Computed values

| compound | symmetry | theory | heat of formation [eV/atom] |
|---|---|---|---|
| NaNdFeWO₆ | P2₁ | r2SCAN+U | -2.6 |
| Ca₆Sn₅Si₇O₃₀ | P-1 | r2SCANh | -2.8 |
| Mn7ZrO12 | Immm | r²SCAN | -2.2 |
| NbS | P-6m2 | GGA-PBE | -0.9 |